Simulation summary

crystal, symmetry, theory, remark, result
PbSnMgSe₃, "Imm2, no. 44", SevenNet-0 (machine-learned potential), -, VRH shear modulus G 23.90 GPa; Young's modulus E in the Hill approximation 62.49 GPa; Hill-averaged Poisson ratio 0.307; polycrystalline longitudinal sound velocity 3.727 km s⁻¹; transverse sound velocity v_t of the polycrystalline aggregate 1.966 km s⁻¹; Debye temperature from elastic wave velocities 220.1 K
VCu₇, "Fm-3m, no. 225", MACE-MPA-0 (machine-learned potential), without LO-TO splitting, highest Γ-point phonon frequency 248 cm^-1